Within DFT-r2SCAN, Al$_2$N$_4$SiZn (I-42m) is found to have a magnetic moment of 0.00 μB per atom.